At the r²SCAN level, palladium difluoride [I4_1/amd] shows a largest atomic moment of 1.32 μB, a magnetisation of 0.00 T and a lead of parallel spins over the best other order of -161.5 meV per magnetic atom.
According to r²SCAN+U, NaFe2OF5 [Imm2] has a largest atomic moment of 3.81 μB, a magnetisation of 0.00 T and a lead of parallel spins over the best other order of -232 meV per magnetic atom.
According to r²SCAN, actinium manganese carbide (AcMnC) [P4/nmm] has a largest atomic moment of 2.99 μB, a magnetisation of 0.00 T, a size of the spin polarisation at Fermi level of 0.0 % and a lead of parallel spins over the best other order of -81 meV per magnetic atom.
According to r²SCAN, aluminum molybdenum sulfide (AlMo4S8) [F-43m] (remark: the magnetic order is undecided) has a largest atomic moment of 0.18 μB, a magnetisation of 0.05 T and a lead of parallel spins over the best other order of 1 meV per magnetic atom.
According to r²SCAN, Gd2CSe [R-3m] has a largest atomic moment of 6.96 μB, a magnetisation of 0.00 T, a size of the spin polarisation at Fermi level of 0.0 % and a lead of parallel spins over the best other order of -2 meV per magnetic atom.
According to r²SCAN, NaCe(CO3)2 [Pmc21] (remark: the magnetic order is undecided) has a largest atomic moment of 0.96 μB, a magnetisation of 0.10 T and a lead of parallel spins over the best other order of 0.0 meV per magnetic atom.
At the r²SCAN level, K2MnAsF [P4/nmm] shows a largest atomic moment of 4.00 μB, a magnetisation of 0.00 T and a lead of parallel spins over the best other order of -436 meV per magnetic atom.
According to r²SCAN, Sc2FeGa8 [P4/mmm] has a largest atomic moment of 1.87 μB, a magnetisation of 0.00 T, a size of the spin polarisation at Fermi level of 0.0 % and a lead of parallel spins over the best other order of -161 meV per magnetic atom.